Computed values

Compound	System	Method	Remark	Energy gain per atom on clustering of isolated adatoms (positive if clustering is favourable) [eV]	Dissociation energy for loss of one atom as an isolated adatom [eV]	E_form per atom (vs. bulk metal) [eV]	Eb/n relative to isolated gas-phase atoms (positive = bound) [eV]	Splitting energy into 4-atom + 2-atom adsorbed clusters [eV]	Splitting energy into 3-atom + 3-atom adsorbed clusters [eV]
supported Re_6 cluster on bare α-Al2O3(0001)	lowest form found, unreacted with the surface	rev-vdW-DF2	the same calculation in r2SCAN+rVV10 missed its lab check; the flat form isn't level	4.10	5.57	2.68	5.41	5.48	6.39